At the DFT-r2SCAN level, CaYMn$_{2}$Si$_{2}$ (space group P4mm, #99) shows a net spin moment of 0.00 μB per atom.